formula, functional, remark, result
gas-phase dissociation Hf(CH2tBu)Cl3 → HfCl3 + CH2tBu, PBE0-D3(BJ)//ωB97X-D3(BJ), not checked against measurements, bond dissociation energy at 0 K 3.19 eV
epitaxial Fe strained to the in-plane lattice of Ta(110), r2SCAN+rVV10, this method missed its lab check on wetting, "layer 1 addition energy per atom, relative to the equilibrium bulk metal (negative: wets) 0.12 eV; differential formation energy per atom of monolayer 2 (reference: unstrained bulk metal) 0.14 eV; differential formation energy per atom of monolayer 3 (reference: unstrained bulk metal) 0.35 eV; areal energy cost of depositing the first monolayer from the bulk metal (negative if favorable) 0.25 J m⁻²; cohesive energy per atom of the first monolayer on the substrate, including film–substrate bonding, vs. free atoms (positive = bound) 4.76 eV; overlayer-to-subsurface energy difference per atom, E_sub − E_surf, for the first ML capped by one substrate layer 0.28 eV"
gas-phase reaction SiCl2(NH2)2 → SiCl(NH2)2 + Cl, r2SCAN-D4//PBE0-D3(BJ), -, bond dissociation energy at 298 K (as an enthalpy) 469.0 kJ mol⁻¹
dissociation of adsorbed SiClN(CH3)2 into SiN(CH3)2* and Cl* on Si-terminated NbSi2(10-12), harmonic transition-state theory on RPBE//rev-vdW-DF2, -, "log10 kf(200 °C) in s⁻¹ 7.6; log10 kf(300 °C) in s⁻¹ 8.6; log10 kf(400 °C) in s⁻¹ 9.4; 300 °C reverse rate constant per site at unit coverages, log10(k/s⁻¹) 1.6"